Computed values

Sr2SeSO2 in Cc, +1% biaxial strain parallel to (001)
functional: PBEsol
longest distance from S to its first shell of neighbours: 1.712 Å
strain normal to the (001) plane: -0.860 %

Ge5S2Se3 in C2/m, at 1 GPa
functional: r2SCAN
longest distance from S to its first shell of neighbours: 2.735 Å
change in volume: -1.515 %

Na5RbS6 in Amm2, +1.5% biaxial strain parallel to (010)
functional: LDA
longest distance from S to its first shell of neighbours: 2.151 Å
strain normal to the (010) plane: -1.242 %

AuSbS2 in C2/m, at 4 GPa
functional: PBE
longest distance from S to its first shell of neighbours: 2.765 Å
change in volume: -7.630 %

VBaO2S in Pmm2, +1.5% [010] uniaxial strain
functional: PBEsol
longest distance from S to its first shell of neighbours: 2.360 Å

Li5PS4Cl2 in Amm2
functional: r2SCAN
longest distance from S to its first shell of neighbours: 2.051 Å

Ge4S2SeTe in Pm, +3% biaxial strain parallel to (001)
functional: rev-vdW-DF2
longest distance from S to its first shell of neighbours: 2.532 Å
strain normal to the (001) plane: -2.068 %

WMo3S5Se3 in Cm, -0.75% biaxial strain in the (100) plane
functional: PBE+D3(BJ)
longest distance from S to its first shell of neighbours: 2.408 Å
strain normal to the (100) plane: 0.277 %

Ge2SSe in Pmn21, at 4.5 GPa
functional: rVV10
longest distance from S to its first shell of neighbours: 2.499 Å
change in volume: -10.60 %